Simulation summary

compound  symmetry  case  functional  remark  quadrupole coupling eQVzz/h of ¹¹⁵In [MHz]  net spin on the atom (in its Voronoi cell) [electrons]
bixbyite indium(III) oxide  #206  Si_In–Zn_In center, charge +1, spin 1/2, on the In site with 6 O at a mean 2.19 Å and the In site with 6 O at a mean 2.19 Å, about C1 symmetry, nucleus: In with 6 O at 2.14 to 2.41 Å, 2.19 Å from the atom with the most spin  DD-PBE0 on HSE06 geometries  a lower, rearranged state exists  207  -0.002